Relaxed structures from a DFT study of these cases:
- a 2-atom Ta cluster on bare CoSi2(111), ending in a Si-Co-Si trilayer
- a single Ta adatom on bare CoSi2(111), ending in a Si-Co-Si trilayer
- a 3-atom Ta cluster on bare CoSi2(111), ending in a Si-Co-Si trilayer
- a 4-atom Ta cluster on bare CoSi2(111), ending in a Si-Co-Si trilayer
- a 5-atom Ta cluster on bare CoSi2(111), ending in a Si-Co-Si trilayer
- a 6-atom Ta cluster on bare CoSi2(111), ending in a Si-Co-Si trilayer

They can include metastable forms and reference structures, such as a clean host or a free molecule. Learned potentials proposed many of the starting structures, and made any amorphous part.

A slab (Co27Si54Ta6), relaxed in r2SCAN+rVV10 with the first 27 atoms held:
87
Lattice="11.2586 0 0 -5.6293 9.7502 0 0 0 26.1" pbc="T T F"
Si 0 0 2
Si 3.753 0 2
Si 7.506 0 2
Si -1.876 3.25 2
Si 1.876 3.25 2
Si 5.629 3.25 2
Si -3.753 6.5 2
Si 0 6.5 2
Si 3.753 6.5 2
Co 0 2.167 2.766
Co 3.753 2.167 2.766
Co 7.506 2.167 2.766
Co -1.876 5.417 2.766
Co 1.876 5.417 2.766
Co 5.629 5.417 2.766
Co -3.753 8.667 2.766
Co 0 8.667 2.766
Co 3.753 8.667 2.766
Si 1.876 1.083 3.532
Si 5.629 1.083 3.532
Si 9.382 1.083 3.532
Si 0 4.333 3.532
Si 3.753 4.333 3.532
Si 7.506 4.333 3.532
Si -1.876 7.584 3.532
Si 1.876 7.584 3.532
Si 5.629 7.584 3.532
Si -0.024 2.189 5.033
Si 3.748 2.169 5.037
Si 7.515 2.19 5.032
Si -1.882 5.42 5.016
Si 1.845 5.426 5.033
Si 5.652 5.425 5.031
Si -3.748 8.643 5.032
Si -0.016 8.647 5.033
Si 3.745 8.671 5.042
Co 1.851 1.074 5.815
Co 5.643 1.076 5.815
Co 3.748 4.36 5.815
Co 9.375 1.122 5.867
Co -0.039 4.356 5.894
Co 7.535 4.356 5.891
Co -1.882 7.546 5.891
Co 1.84 7.571 5.867
Co 5.654 7.569 5.865
Si 1.851 3.264 6.565
Si 5.64 3.264 6.567
Si 3.745 6.541 6.571
Si -1.883 9.734 6.566
Si 1.898 9.738 6.577
Si 5.59 9.736 6.571
Si 9.374 3.25 6.721
Si -0.004 6.507 6.721
Si 7.496 6.506 6.719
Si 1.783 1.034 8.033
Si 5.714 1.035 8.035
Si 3.749 4.439 8.033
Si 9.376 1.131 8.136
Si -0.059 4.368 8.13
Si 7.554 4.37 8.128
Si -1.884 7.523 8.129
Si 1.832 7.565 8.136
Si 5.659 7.566 8.135
Si 3.748 2.169 8.845
Co 1.843 3.269 8.87
Co 5.652 3.27 8.874
Co 3.745 6.528 8.899
Co -1.883 9.721 8.87
Co 1.89 9.743 8.907
Co 5.601 9.743 8.898
Co -1.884 3.308 9.226
Co -3.717 6.479 9.225
Co -0.054 6.479 9.224
Si 3.744 8.672 9.459
Si -0.132 1.94 9.79
Si 7.625 1.936 9.802
Si 2.006 5.644 9.789
Si 5.482 5.646 9.79
Si -4.024 8.68 9.787
Si 0.258 8.678 9.798
Si -1.884 5.424 10.19
Ta 2.288 1.331 10.717
Ta 5.205 1.326 10.719
Ta 3.743 3.853 10.717
Ta 0.354 4.128 10.692
Ta 7.143 4.132 10.683
Ta -1.884 8.005 10.686

A slab (Co27Si54Ta6), relaxed in r2SCAN+rVV10 with the first 27 atoms held:
87
Lattice="11.2586 0 0 -5.6293 9.7502 0 0 0 26.1" pbc="T T F"
Si 0 0 2
Si 3.753 0 2
Si 7.506 0 2
Si -1.876 3.25 2
Si 1.876 3.25 2
Si 5.629 3.25 2
Si -3.753 6.5 2
Si 0 6.5 2
Si 3.753 6.5 2
Co 0 2.167 2.766
Co 3.753 2.167 2.766
Co 7.506 2.167 2.766
Co -1.876 5.417 2.766
Co 1.876 5.417 2.766
Co 5.629 5.417 2.766
Co -3.753 8.667 2.766
Co 0 8.667 2.766
Co 3.753 8.667 2.766
Si 1.876 1.083 3.532
Si 5.629 1.083 3.532
Si 9.382 1.083 3.532
Si 0 4.333 3.532
Si 3.753 4.333 3.532
Si 7.506 4.333 3.532
Si -1.876 7.584 3.532
Si 1.876 7.584 3.532
Si 5.629 7.584 3.532
Si 0.01 2.163 5.031
Si 3.727 2.156 5.013
Si 7.496 2.183 5.031
Si -1.879 5.423 5.04
Si 1.878 5.385 5.032
Si 5.634 5.405 5.03
Si -3.758 8.686 5.032
Si -0.029 8.69 5.033
Si 3.746 8.666 5.037
Co 9.375 1.092 5.833
Co 1.842 7.567 5.811
Co 5.632 7.575 5.833
Co 1.885 1.094 5.887
Co 5.594 1.119 5.865
Co 0.018 4.319 5.854
Co 3.76 4.291 5.867
Co 7.501 4.335 5.889
Co -1.885 7.616 5.856
Si 0.008 0.009 6.633
Si 7.474 0.009 6.573
Si -1.865 3.276 6.625
Si -3.728 6.506 6.629
Si -0.051 6.478 6.598
Si 3.738 6.479 6.571
Si 3.73 0.01 6.705
Si 1.865 3.238 6.706
Si 5.655 3.273 6.696
Si 1.772 7.527 8.028
Si 5.597 1.146 8.075
Si 9.371 1.177 8.055
Si 0.023 4.298 8.133
Si 3.787 4.275 8.08
Si 5.702 7.533 8.056
Si -1.9 7.636 8.135
Si 1.88 1.091 8.203
Si 7.505 4.336 8.16
Co 7.432 0.015 8.887
Co 3.725 6.433 8.882
Co -0.04 6.487 8.927
Si 3.706 8.643 8.913
Co -1.826 3.254 8.977
Co -3.728 6.553 8.983
Co 5.612 9.746 8.991
Co 3.771 0.052 9.104
Co 1.916 3.251 9.1
Co 5.629 3.25 9.209
Si -1.889 5.415 9.495
Si 0.025 2.169 9.664
Si -3.743 8.702 9.665
Si 1.552 5.355 9.819
Si -0.216 8.432 9.822
Si 7.657 2.454 9.867
Si 5.957 5.404 9.871
Si 3.641 2.123 10.005
Ta 5.894 0.94 10.604
Ta 3.755 4.671 10.609
Ta 2.171 7.756 10.727
Ta 9.273 0.601 10.768
Ta 5.158 7.729 10.764
Ta 3.579 8.557 12.735

A slab (Co27Si54Ta6, net moment 1.2 μB), relaxed in r2SCAN+rVV10 with the first 27 atoms held:
87
Lattice="11.2586 0 0 -5.6293 9.7502 0 0 0 26.1" pbc="T T F"
Si 0 0 2
Si 3.753 0 2
Si 7.506 0 2
Si -1.876 3.25 2
Si 1.876 3.25 2
Si 5.629 3.25 2
Si -3.753 6.5 2
Si 0 6.5 2
Si 3.753 6.5 2
Co 0 2.167 2.766
Co 3.753 2.167 2.766
Co 7.506 2.167 2.766
Co -1.876 5.417 2.766
Co 1.876 5.417 2.766
Co 5.629 5.417 2.766
Co -3.753 8.667 2.766
Co 0 8.667 2.766
Co 3.753 8.667 2.766
Si 1.876 1.083 3.532
Si 5.629 1.083 3.532
Si 9.382 1.083 3.532
Si 0 4.333 3.532
Si 3.753 4.333 3.532
Si 7.506 4.333 3.532
Si -1.876 7.584 3.532
Si 1.876 7.584 3.532
Si 5.629 7.584 3.532
Si 0 2.167 5.034
Si 3.768 2.186 5.027
Si 7.49 2.186 5.028
Si -1.902 5.421 5.027
Si 1.902 5.421 5.027
Si 5.629 5.417 5.012
Si -3.762 8.644 5.026
Si 3.762 8.643 5.027
Si 0 8.666 5.037
Co 1.895 1.072 5.815
Co 9.364 1.072 5.815
Co 0 4.356 5.814
Co 5.629 1.117 5.865
Co 3.787 4.353 5.89
Co 7.472 4.353 5.891
Co 5.629 7.545 5.89
Co -1.907 7.567 5.866
Co 1.906 7.566 5.866
Si 1.894 3.261 6.569
Si 9.364 3.261 6.568
Si 0 6.539 6.575
Si -1.844 9.731 6.575
Si 1.843 9.732 6.575
Si 5.629 9.73 6.572
Si 5.63 3.247 6.72
Si -3.75 6.501 6.721
Si 3.75 6.501 6.72
Si 1.963 1.033 8.032
Si 9.296 1.033 8.031
Si 0 4.434 8.03
Si 5.629 1.128 8.132
Si 3.803 4.362 8.125
Si 7.455 4.363 8.128
Si 5.629 7.529 8.123
Si -1.917 7.562 8.133
Si 1.916 7.561 8.133
Si 0 2.167 8.848
Co 1.903 3.265 8.873
Co 9.357 3.264 8.87
Co 0 6.525 8.899
Co -1.856 9.738 8.9
Co 1.856 9.738 8.9
Co 5.63 9.72 8.879
Co 5.629 3.307 9.221
Co 3.803 6.472 9.224
Co 7.455 6.473 9.224
Si 0 8.667 9.451
Si 3.868 1.94 9.782
Si 7.391 1.942 9.78
Si -1.738 5.631 9.781
Si 1.736 5.632 9.783
Si -3.499 8.683 9.786
Si 3.498 8.682 9.787
Si 5.632 5.408 10.215
Ta 1.453 1.333 10.726
Ta 9.805 1.333 10.724
Ta -0.002 3.843 10.725
Ta 3.397 4.131 10.688
Ta 7.862 4.13 10.691
Ta 5.629 7.98 10.684

A slab (Co27Si54Ta6, net moment 1 μB), relaxed in r2SCAN+rVV10 with the first 27 atoms held:
87
Lattice="11.2586 0 0 -5.6293 9.7502 0 0 0 26.1" pbc="T T F"
Si 0 0 2
Si 3.753 0 2
Si 7.506 0 2
Si -1.876 3.25 2
Si 1.876 3.25 2
Si 5.629 3.25 2
Si -3.753 6.5 2
Si 0 6.5 2
Si 3.753 6.5 2
Co 0 2.167 2.766
Co 3.753 2.167 2.766
Co 7.506 2.167 2.766
Co -1.876 5.417 2.766
Co 1.876 5.417 2.766
Co 5.629 5.417 2.766
Co -3.753 8.667 2.766
Co 0 8.667 2.766
Co 3.753 8.667 2.766
Si 1.876 1.083 3.532
Si 5.629 1.083 3.532
Si 9.382 1.083 3.532
Si 0 4.333 3.532
Si 3.753 4.333 3.532
Si 7.506 4.333 3.532
Si -1.876 7.584 3.532
Si 1.876 7.584 3.532
Si 5.629 7.584 3.532
Si 0.012 2.16 5.025
Si 3.731 2.155 5.007
Si 7.499 2.18 5.022
Si -1.876 5.418 5.033
Si 1.882 5.387 5.026
Si 5.638 5.404 5.023
Si -3.753 8.681 5.025
Si -0.024 8.687 5.026
Si 3.752 8.666 5.031
Co 9.377 1.092 5.835
Co 1.852 7.57 5.816
Co 5.635 7.575 5.834
Co 1.89 1.092 5.889
Co 5.599 1.116 5.867
Co 0.022 4.318 5.858
Co 3.766 4.29 5.868
Co 7.506 4.334 5.894
Co -1.879 7.611 5.858
Si 0.015 0.008 6.636
Si 7.481 0.009 6.587
Si -1.857 3.277 6.633
Si -3.72 6.504 6.634
Si -0.045 6.474 6.609
Si 3.748 6.474 6.585
Si 3.736 0.005 6.711
Si 1.872 3.234 6.711
Si 5.662 3.269 6.704
Si 1.776 7.527 8.02
Si 5.599 1.141 8.074
Si 9.375 1.177 8.052
Si 0.031 4.297 8.135
Si 3.789 4.276 8.076
Si 5.707 7.531 8.05
Si -1.893 7.631 8.136
Si 1.881 1.087 8.201
Si 7.51 4.335 8.162
Co 7.434 0.018 8.903
Co 3.732 6.429 8.899
Co -0.027 6.486 8.94
Si 3.71 8.642 8.914
Co -1.817 3.251 8.987
Co -3.722 6.552 8.988
Co 5.615 9.742 8.995
Co 3.773 0.045 9.107
Co 1.922 3.247 9.105
Co 5.629 3.248 9.21
Si -1.882 5.414 9.498
Si 0.034 2.165 9.671
Si -3.737 8.698 9.671
Si 1.561 5.349 9.836
Si -0.214 8.43 9.838
Si 7.662 2.454 9.872
Si 5.96 5.403 9.872
Si 3.633 2.104 10.026
Ta 5.888 0.948 10.599
Ta 3.764 4.638 10.602
Ta 2.172 7.752 10.707
Ta 9.28 0.604 10.768
Ta 5.166 7.729 10.763
Ta 3.638 8.59 12.735

A slab (Co27Si54Ta6, net moment 1 μB), relaxed in r2SCAN+rVV10 with the first 27 atoms held:
87
Lattice="11.2586 0 0 -5.6293 9.7502 0 0 0 26.1" pbc="T T F"
Si 0 0 2
Si 3.753 0 2
Si 7.506 0 2
Si -1.876 3.25 2
Si 1.876 3.25 2
Si 5.629 3.25 2
Si -3.753 6.5 2
Si 0 6.5 2
Si 3.753 6.5 2
Co 0 2.167 2.766
Co 3.753 2.167 2.766
Co 7.506 2.167 2.766
Co -1.876 5.417 2.766
Co 1.876 5.417 2.766
Co 5.629 5.417 2.766
Co -3.753 8.667 2.766
Co 0 8.667 2.766
Co 3.753 8.667 2.766
Si 1.876 1.083 3.532
Si 5.629 1.083 3.532
Si 9.382 1.083 3.532
Si 0 4.333 3.532
Si 3.753 4.333 3.532
Si 7.506 4.333 3.532
Si -1.876 7.584 3.532
Si 1.876 7.584 3.532
Si 5.629 7.584 3.532
Si -0.027 2.173 5.032
Si 3.769 2.165 5.038
Si 7.502 2.17 5.024
Si -1.916 5.427 5.011
Si 5.648 5.44 5.017
Si 1.872 5.463 5.036
Si -3.749 8.627 5.021
Si 0.008 8.66 5.023
Si 3.751 8.662 5.025
Co 1.863 1.047 5.812
Co 7.491 4.329 5.847
Co -0.038 4.375 5.824
Co 3.775 4.372 5.823
Co 5.644 1.08 5.895
Co 9.373 1.083 5.889
Co -1.868 7.562 5.852
Co 1.878 7.608 5.913
Co 5.633 7.577 5.874
Si 1.87 3.265 6.433
Si 5.632 3.268 6.639
Si 9.354 3.267 6.639
Si -1.857 9.706 6.581
Si 5.605 9.708 6.601
Si 0.016 6.549 6.681
Si 7.507 6.489 6.667
Si 3.752 6.556 6.68
Si 1.888 9.728 6.662
Si 1.873 0.874 8.012
Si -0.067 4.476 8.045
Si 3.78 4.487 8.049
Si 5.778 1.027 8.12
Si 9.302 1.018 8.107
Si 7.477 4.292 8.131
Si -1.848 7.554 8.133
Si 1.875 7.65 8.218
Si 5.641 7.57 8.177
Co 1.854 3.322 8.671
Si 3.666 2.168 8.927
Si 0.036 2.174 8.986
Co 5.593 3.259 9.015
Co 9.356 3.287 9.007
Co 7.518 6.423 8.992
Co 3.754 6.529 9.044
Co -5.566 9.726 9.034
Co -1.86 9.737 8.953
Co 0.011 6.513 9.065
Co 7.562 0.052 9.199
Si 5.633 5.466 9.745
Si 7.433 2.27 9.846
Si -1.895 5.478 9.785
Si 1.895 5.577 9.771
Si 3.807 8.623 9.847
Si -0.001 8.655 9.79
Ta -3.661 8.516 9.975
Ta 5.135 1.323 10.713
Ta 9.705 1.373 10.726
Ta 1.858 1.559 10.708
Ta 3.566 3.893 10.694
Ta 0.148 3.974 10.678
Si 5.695 9.366 11.463

A slab (Co27Si54Ta6), relaxed in r2SCAN+rVV10 with the first 27 atoms held:
87
Lattice="11.2586 0 0 -5.6293 9.7502 0 0 0 26.1" pbc="T T F"
Si 0 0 2
Si 3.753 0 2
Si 7.506 0 2
Si -1.876 3.25 2
Si 1.876 3.25 2
Si 5.629 3.25 2
Si -3.753 6.5 2
Si 0 6.5 2
Si 3.753 6.5 2
Co 0 2.167 2.766
Co 3.753 2.167 2.766
Co 7.506 2.167 2.766
Co -1.876 5.417 2.766
Co 1.876 5.417 2.766
Co 5.629 5.417 2.766
Co -3.753 8.667 2.766
Co 0 8.667 2.766
Co 3.753 8.667 2.766
Si 1.876 1.083 3.532
Si 5.629 1.083 3.532
Si 9.382 1.083 3.532
Si 0 4.333 3.532
Si 3.753 4.333 3.532
Si 7.506 4.333 3.532
Si -1.876 7.584 3.532
Si 1.876 7.584 3.532
Si 5.629 7.584 3.532
Si -0.002 2.18 5.033
Si 3.751 2.157 5.026
Si 7.504 2.179 5.035
Si -1.879 5.427 5.033
Si 1.859 5.402 5.031
Si 5.642 5.403 5.031
Si -3.741 8.691 5.032
Si -0.017 8.69 5.035
Si 3.753 8.665 5.034
Co 9.38 1.081 5.845
Co 3.75 4.31 5.832
Co 1.85 7.577 5.826
Co 5.651 7.575 5.827
Co 1.878 1.107 5.862
Co 5.623 1.108 5.864
Co -0.005 4.338 5.877
Co 7.506 4.338 5.88
Co -1.881 7.607 5.851
Si 0.022 0.006 6.617
Si 7.471 0.008 6.616
Si -3.714 6.498 6.645
Si -0.051 6.499 6.643
Si 3.746 6.482 6.558
Si 3.747 0.025 6.664
Si -1.882 3.269 6.651
Si 1.855 3.255 6.68
Si 5.639 3.256 6.679
Si 3.752 4.28 8.046
Si 1.777 7.535 8.034
Si 5.729 7.54 8.035
Si 9.384 1.182 8.052
Si -1.877 7.644 8.147
Si 1.858 1.121 8.17
Si 5.648 1.118 8.169
Si -0.034 4.331 8.156
Si 7.537 4.33 8.158
Co 3.754 6.44 8.862
Co 3.751 0.075 8.968
Co 1.865 3.284 9.047
Co 5.631 3.28 9.05
Co -3.72 6.566 9.01
Co -0.039 6.566 9.006
Si 3.751 8.616 8.964
Co 1.871 9.74 8.979
Co 5.631 9.742 8.979
Co 9.379 3.227 9.05
Si -1.881 5.421 9.552
Si 0.046 2.201 9.718
Si 3.744 2.163 9.73
Si 7.451 2.201 9.715
Si -3.674 8.734 9.695
Si -0.088 8.731 9.695
Si 1.535 5.359 9.805
Si 5.956 5.362 9.801
Ta 3.747 4.688 10.609
Ta 9.377 0.685 10.701
Ta 2.236 7.7 10.768
Ta 5.268 7.703 10.769
Ta 3.756 6.476 12.738
Ta 3.751 8.839 12.807

A slab (Co27Si54Ta6, net moment 0.8 μB), relaxed in r2SCAN+rVV10 with the first 27 atoms held:
87
Lattice="11.2586 0 0 -5.6293 9.7502 0 0 0 26.1" pbc="T T F"
Si 0 0 2
Si 3.753 0 2
Si 7.506 0 2
Si -1.876 3.25 2
Si 1.876 3.25 2
Si 5.629 3.25 2
Si -3.753 6.5 2
Si 0 6.5 2
Si 3.753 6.5 2
Co 0 2.167 2.766
Co 3.753 2.167 2.766
Co 7.506 2.167 2.766
Co -1.876 5.417 2.766
Co 1.876 5.417 2.766
Co 5.629 5.417 2.766
Co -3.753 8.667 2.766
Co 0 8.667 2.766
Co 3.753 8.667 2.766
Si 1.876 1.083 3.532
Si 5.629 1.083 3.532
Si 9.382 1.083 3.532
Si 0 4.333 3.532
Si 3.753 4.333 3.532
Si 7.506 4.333 3.532
Si -1.876 7.584 3.532
Si 1.876 7.584 3.532
Si 5.629 7.584 3.532
Si -0.001 2.178 5.027
Si 3.756 2.153 5.017
Si 7.506 2.182 5.027
Si -1.88 5.424 5.026
Si 1.861 5.401 5.024
Si 5.643 5.403 5.023
Si -3.737 8.688 5.023
Si -0.013 8.689 5.027
Si 3.754 8.665 5.028
Co 9.38 1.08 5.847
Co 3.751 4.307 5.833
Co 1.856 7.573 5.833
Co 5.656 7.577 5.828
Co 1.882 1.103 5.862
Co 5.629 1.108 5.871
Co -0.005 4.336 5.878
Co 7.504 4.337 5.885
Co -1.877 7.606 5.853
Si 0.029 0.004 6.627
Si 7.477 0.001 6.633
Si 3.756 6.477 6.566
Si 3.756 0.022 6.681
Si -1.882 3.267 6.66
Si 1.859 3.251 6.686
Si 5.643 3.253 6.701
Si -3.707 6.496 6.66
Si -0.045 6.497 6.655
Si 3.75 4.278 8.045
Si 1.774 7.538 8.043
Si 5.737 7.54 8.035
Si 9.378 1.182 8.054
Si -1.876 7.638 8.15
Si 1.865 1.114 8.164
Si 5.652 1.119 8.178
Si -0.04 4.328 8.15
Si 7.528 4.335 8.167
Co 3.777 6.44 8.857
Co 3.759 0.068 8.979
Co 1.87 3.274 9.048
Co -3.719 6.562 9.022
Co -0.038 6.562 9.013
Si 3.755 8.61 8.968
Co -5.624 9.746 8.985
Co 1.88 9.736 8.997
Co 9.378 3.226 9.056
Co 5.628 3.286 9.073
Si -1.877 5.417 9.563
Si 0.046 2.198 9.705
Si 3.747 2.154 9.735
Si 7.457 2.198 9.722
Si -3.664 8.732 9.697
Si -0.071 8.724 9.71
Si 1.499 5.321 9.826
Si 5.962 5.365 9.852
Ta 3.722 4.695 10.61
Ta 9.386 0.67 10.707
Ta 2.255 7.629 10.762
Ta 5.279 7.728 10.776
Ta 4 6.45 12.758
Ta 3.633 8.789 12.804

A slab (Co27Si54Ta6, net moment 0.9 μB), relaxed in r2SCAN+rVV10 with the first 27 atoms held:
87
Lattice="11.2586 0 0 -5.6293 9.7502 0 0 0 26.1" pbc="T T F"
Si 0 0 2
Si 3.753 0 2
Si 7.506 0 2
Si -1.876 3.25 2
Si 1.876 3.25 2
Si 5.629 3.25 2
Si -3.753 6.5 2
Si 0 6.5 2
Si 3.753 6.5 2
Co 0 2.167 2.766
Co 3.753 2.167 2.766
Co 7.506 2.167 2.766
Co -1.876 5.417 2.766
Co 1.876 5.417 2.766
Co 5.629 5.417 2.766
Co -3.753 8.667 2.766
Co 0 8.667 2.766
Co 3.753 8.667 2.766
Si 1.876 1.083 3.532
Si 5.629 1.083 3.532
Si 9.382 1.083 3.532
Si 0 4.333 3.532
Si 3.753 4.333 3.532
Si 7.506 4.333 3.532
Si -1.876 7.584 3.532
Si 1.876 7.584 3.532
Si 5.629 7.584 3.532
Si -0.018 2.185 5.032
Si 3.777 2.178 5.025
Si 7.505 2.171 5.015
Si -1.862 5.407 5.027
Si 1.875 5.411 5.022
Si 5.63 5.396 5.025
Si -3.749 8.655 5.032
Si 0.012 8.662 5.024
Si 3.738 8.668 5.026
Co 1.883 1.102 5.801
Co 7.516 4.321 5.836
Co 5.608 7.567 5.839
Co 5.655 1.075 5.85
Co 9.354 1.092 5.851
Co 0.006 4.335 5.908
Co 3.747 4.337 5.884
Co -1.858 7.574 5.866
Co 1.877 7.585 5.893
Si -0.015 0.026 6.56
Si 3.768 0.015 6.582
Si 5.638 3.246 6.635
Si 7.509 6.472 6.609
Si 7.507 0.011 6.691
Si -1.876 3.257 6.672
Si 1.875 3.267 6.658
Si 0.013 6.475 6.673
Si 3.734 6.476 6.661
Si 1.896 1.161 8.001
Si 5.545 7.5 8.045
Si 5.648 1.063 8.136
Si 9.367 1.109 8.119
Si 7.524 4.34 8.123
Si -1.754 7.486 8.104
Si 1.852 7.543 8.087
Si 0.005 4.362 8.214
Si 3.754 4.358 8.179
Co 0.018 0.021 8.87
Co 5.654 3.235 8.915
Co 7.517 6.472 8.95
Co -1.858 9.729 8.903
Co 1.885 3.191 9.017
Co 9.378 3.246 8.998
Si -3.765 8.655 8.953
Co 3.746 6.544 9.144
Co 1.872 9.714 9.092
Co 0.03 6.535 9.168
Si 7.502 2.175 9.538
Si 3.847 2.213 9.624
Si 3.837 8.825 9.648
Si -0.049 2.246 9.742
Si 5.63 5.295 9.672
Si -1.876 5.375 9.725
Si 1.883 5.223 9.751
Si -0.107 8.857 9.921
Ta 1.929 7.57 10.6
Ta 1.894 0.769 10.673
Ta 5.911 7.715 10.718
Ta -2.362 7.828 10.817
Ta 10.683 0.379 11.553
Ta -4.08 8.865 12.735

A slab (Co27Si54Ta6), relaxed in RPBE with the first 27 atoms held:
87
Lattice="11.2586 0 0 -5.6293 9.7502 0 0 0 26.1" pbc="T T F"
Si 0 0 2
Si 3.753 0 2
Si 7.506 0 2
Si -1.876 3.25 2
Si 1.876 3.25 2
Si 5.629 3.25 2
Si -3.753 6.5 2
Si 0 6.5 2
Si 3.753 6.5 2
Co 0 2.167 2.766
Co 3.753 2.167 2.766
Co 7.506 2.167 2.766
Co -1.876 5.417 2.766
Co 1.876 5.417 2.766
Co 5.629 5.417 2.766
Co -3.753 8.667 2.766
Co 0 8.667 2.766
Co 3.753 8.667 2.766
Si 1.876 1.083 3.532
Si 5.629 1.083 3.532
Si 9.382 1.083 3.532
Si 0 4.333 3.532
Si 3.753 4.333 3.532
Si 7.506 4.333 3.532
Si -1.876 7.584 3.532
Si 1.876 7.584 3.532
Si 5.629 7.584 3.532
Si 5.629 5.417 5.037
Si 0 2.166 5.069
Si 3.765 2.19 5.058
Si 7.493 2.19 5.058
Si -1.903 5.415 5.058
Si 1.904 5.415 5.058
Si -3.768 8.644 5.058
Si 3.767 8.644 5.058
Si 0 8.667 5.077
Co 1.896 1.071 5.878
Co 5.629 1.127 5.937
Co 9.362 1.071 5.877
Co 0 4.356 5.877
Co -1.915 7.561 5.937
Co 1.915 7.561 5.937
Co 3.793 4.356 5.968
Co 7.466 4.356 5.968
Co 5.629 7.538 5.969
Si 1.894 3.26 6.679
Si 9.365 3.26 6.678
Si 0 6.54 6.681
Si -1.841 9.73 6.681
Si 1.841 9.73 6.681
Si 5.629 9.73 6.68
Si 5.63 3.256 6.85
Si 3.759 6.497 6.849
Si 7.5 6.496 6.849
Si 1.955 1.037 8.141
Si 9.304 1.037 8.141
Si 0 4.424 8.14
Si 5.629 1.135 8.248
Si -1.923 7.557 8.248
Si 1.922 7.557 8.248
Si 3.796 4.358 8.269
Si 7.464 4.357 8.269
Si 5.629 7.534 8.27
Si 0 2.167 9.019
Co 1.912 3.27 9.019
Co 9.348 3.27 9.018
Co 0 6.518 9.039
Co -1.86 9.74 9.04
Co 1.86 9.74 9.04
Co 5.629 9.71 9.021
Co 5.63 3.351 9.417
Co 3.84 6.449 9.419
Co 7.418 6.448 9.419
Si 0 8.666 9.655
Si 3.873 1.952 9.953
Si 7.387 1.953 9.951
Si -1.751 5.626 9.952
Si 1.749 5.628 9.954
Si -3.506 8.67 9.955
Si 3.506 8.67 9.956
Si 5.628 5.415 10.613
Ta 1.452 1.329 10.938
Ta 9.806 1.33 10.937
Ta -0.001 3.842 10.937
Ta 3.362 4.108 10.956
Ta 7.895 4.108 10.957
Ta 5.629 8.03 10.955

A slab (Co27Si54Ta6), relaxed in RPBE with the first 27 atoms held:
87
Lattice="11.2586 0 0 -5.6293 9.7502 0 0 0 26.1" pbc="T T F"
Si 0 0 2
Si 3.753 0 2
Si 7.506 0 2
Si -1.876 3.25 2
Si 1.876 3.25 2
Si 5.629 3.25 2
Si -3.753 6.5 2
Si 0 6.5 2
Si 3.753 6.5 2
Co 0 2.167 2.766
Co 3.753 2.167 2.766
Co 7.506 2.167 2.766
Co -1.876 5.417 2.766
Co 1.876 5.417 2.766
Co 5.629 5.417 2.766
Co -3.753 8.667 2.766
Co 0 8.667 2.766
Co 3.753 8.667 2.766
Si 1.876 1.083 3.532
Si 5.629 1.083 3.532
Si 9.382 1.083 3.532
Si 0 4.333 3.532
Si 3.753 4.333 3.532
Si 7.506 4.333 3.532
Si -1.876 7.584 3.532
Si 1.876 7.584 3.532
Si 5.629 7.584 3.532
Si 3.756 2.146 5.042
Si -0.001 2.18 5.06
Si 7.506 2.182 5.058
Si -1.88 5.426 5.057
Si 1.866 5.398 5.058
Si 5.639 5.4 5.056
Si -3.74 8.689 5.055
Si -0.012 8.69 5.059
Si 3.754 8.664 5.067
Co 1.883 1.105 5.926
Co 5.629 1.109 5.936
Co 9.38 1.083 5.922
Co 3.751 4.292 5.907
Co -1.878 7.608 5.922
Co 1.856 7.571 5.907
Co 5.655 7.573 5.902
Co -0.006 4.34 5.952
Co 7.505 4.339 5.959
Si 0.025 0.004 6.735
Si 3.756 6.466 6.683
Si 1.852 9.747 6.742
Si 3.757 0.028 6.791
Si -1.882 3.269 6.769
Si 1.856 3.252 6.798
Si 5.646 3.252 6.812
Si -3.706 6.498 6.768
Si -0.047 6.501 6.764
Si 9.374 1.179 8.181
Si 3.754 4.264 8.178
Si 1.789 7.524 8.164
Si 5.725 7.535 8.157
Si 1.863 1.117 8.268
Si 5.657 1.12 8.287
Si -0.036 4.334 8.268
Si 7.523 4.34 8.285
Si -1.878 7.641 8.262
Co 3.777 6.412 9.019
Co 0.014 0.007 9.129
Co 3.759 0.074 9.135
Co 1.868 9.732 9.142
Co 9.377 3.235 9.211
Co 1.866 3.27 9.207
Co 5.638 3.279 9.233
Co -3.724 6.57 9.183
Co -0.037 6.572 9.174
Si 3.757 8.603 9.15
Si -1.877 5.418 9.752
Si 0.041 2.199 9.906
Si 3.748 2.151 9.939
Si 7.466 2.186 9.925
Si -3.666 8.742 9.889
Si -0.082 8.734 9.915
Si 1.493 5.317 10.026
Si 5.967 5.356 10.063
Ta 3.717 4.68 10.84
Ta 9.395 0.659 10.927
Ta 2.25 7.635 10.982
Ta 5.271 7.715 11.002
Ta 4.013 6.446 13.013
Ta 3.565 8.814 13.072
